Simulation summary

1. amorphous SiO2 with 4.1 OH per nm², band of the bend of OH bonded to Si (2 modes per cell) at the reacting site after the step O-H* + Si(nPr)(OMe)3 → O-Si(nPr)(OMe)2* + MeOH, 1.5 nm² cell: GGA-PBEsol (remark: not checked against measurements; one small patch, and a learned potential made the glass; the product may have lower forms; rough, from few k-points) infrared intensity (per cell, summed over both in-plane directions) 300 km/mol
2. silicon (001) (clean, 2x1 reconstruction), band of the P-H stretch of PH2 bonded to Si (2 modes per cell) at the reacting site after the step PH3(g) → PH2* + H* (at the two atoms of one dimer (bare Si and bare C)), simulation cell of 2.4 nm²: rev-vdW-DF2 (remark: not checked against measurements; the product may have lower forms) infrared intensity (per cell, field normal to the surface) 2.7 km/mol
3. clean β-Si3N4(0001) surface, band of the Si-N stretch of N bonded to Hf and two Si (mixed with the Hf-N stretch of N bonded to Hf and two Si; skeletal bend at Si bonded to four N; one mode per cell) at the reacting site after the step Hf(NEtMe)4 → Hf(NEtMe)3* + NEtMe*, simulation cell of 1.5 nm²: GGA-PBEsol (remark: not checked against measurements; the product may have lower forms; less sure, as it couples to atoms that were held; rough, from few k-points) infrared intensity (per cell, summed over both in-plane directions) 570 km/mol